- CuGe2SrZn (space group #119): PET-OMAD-S (machine-learned potential) elastic constant C44 30.24 GPa, Poisson's ratio (Hill average) 0.283, longitudinal speed of sound in a polycrystal 4.231 km/s, transverse speed of sound in a polycrystal 2.326 km/s, elastic Debye temperature 290.8 K
- wurtzite ZnO (space group P63mc), -0.8% biaxial strain in the (10-10) plane: r2SCAN meta-GGA calculated band gap 1.2 eV; vs experiment: unstrained ZnO (wurtzite, P63mc): band gap 3.37 eV
- Y8Si5C (space group I-4), +2.4% biaxial strain in the (001) plane: HSEsol volume 24 Å³/atom
- Ca2Cl2S (space group #164): HSE06+D3 calculated band gap 4.9 eV